First-principles data

According to LAK, In2Al2PAs3 (space group Cmmm) (at 8 GPa) has a calculated band gap Eg of 0.00 eV.
At the MS-B86bl level, Au4LaZn3 (space group P4/mmm, tetragonal) shows a calculated band gap Eg of 0.00 eV.
At the r²SCAN+D3(BJ) level, C2Br4 (space group P21/c) (at 2 GPa) shows a calculated band gap Eg of 3.40 eV.
At the PBEsol0 level, AlGa5In2P6Sb2 (space group Pm, monoclinic) shows a calculated band gap Eg of 0.98 eV.
At the LDA level, FeSe2Tl (space group C2/m, monoclinic) (-1% uniaxial deformation along [010]) (remark: not the ground state; doubtful) shows a calculated band gap Eg of 0.00 eV. In the lab, unstrained FeSe2Tl (C2/m) shows a band gap of 0.68 eV (electrical conductivity vs temperature).
According to PBEsol+SOC, Ca4Co3Ir3Pb2 (space group R-3m, rhombohedral) (biaxially strained by +3% in the (0001) plane) has a calculated band gap Eg of 0.00 eV.
According to mTASK, TiTcPtAl (space group F-43m) has a calculated band gap Eg of 0.39 eV.
According to HSE, CuS2Sr (space group Cmcm, orthorhombic) has a calculated band gap Eg of 0.00 eV.
At the OFR2 level, AgNi2Sc3 (space group P4/mmm, tetragonal) (biaxially strained by -1.2% in the (100) plane) shows a calculated band gap Eg of 0.00 eV.
According to r²SCAN, Ba3MgS9Ta2 (space group P-3m1, trigonal) has a calculated band gap Eg of 0.65 eV.
According to r²SCAN, Ge3Ni2Pd4 (space group Amm2, orthorhombic) (biaxially strained by -1% in the (001) plane) has a calculated band gap Eg of 0.00 eV.
At the HSE level, As2Ga3InSb2 (space group P3m1, trigonal) (+1.2% uniaxial deformation along [1-100]) shows a calculated band gap Eg of 0.00 eV.